Simulation summary

crystal	space group	case	theory	result
NpRuGa2	P2_1/m	(20-1) surface	r2SCAN	work function φ 4.08 eV
ZnMoO4	C2/m	-	r²SCAN+U	net spin moment 0.00 μ_B/atom
Cu6InO8	Fm-3m	(111) surface	r2SCAN	r2SCAN-calculated oxygen adsorption energy ΔE_O 2.70 eV; r2SCAN E_ad(OH) 0.47 eV; E_ads(O) − E_ads(OH) (r²SCAN) 2.22 eV
RuCd8In15Ge8As32	I-4	-	r²SCAN+rVV10	net spin moment 0.00 μ_B/atom
Zr4BN	Imma	-	PBEsol	crystallographic density D_x 6.31 g/cm^3; formation energy ΔE_cp relative to the most competing phases 80 meV per atom; density of states at the Fermi energy 0.34 per eV per atom
HfNiSi	Pnma	(112) surface, no spin	r2SCAN	work function φ 4.29 eV
Y3CoRh	P21/m	-	r2SCAN	formation energy per atom -0.41 eV per atom
Heusler ScAu2Al	-	(110) surface	r²SCAN+rVV10	E_surf 1.43 J/m^2
CaAs2P	P-1	(1-10) surface	r2SCAN	E_surf 0.57 J/m^2
CaMgPd	Pnma	-	r2SCAN	formation energy per atom -0.60 eV per atom
ordered Mg0.5Zn0.5Se	P-4m2	-	r²SCAN+rVV10, without spin-orbit coupling, over all directions	average electron effective mass 0.18 m₀
CaIrAl4Si2	P4/mmm	-	r2SCAN	formation energy per atom -0.60 eV per atom
HfCuGa	P6_3/mmc	-	r²SCAN, for its lowest face	surface energy 1.68 J/m^2; work function 4.09 eV
Ba(VO)2(PO4)2	Cc	-	r²SCAN+U	crystallographic density D_x 4.19 g/cm^3; formation energy ΔE_cp relative to the most competing phases 29 meV per atom
LaIn3I6	P2_1/c	(010) surface	r²SCAN+rVV10	E_surf 0.18 J/m^2
CdGaSbTe	R3m	-	HSE06+D3	calculated band-gap energy 0.87 eV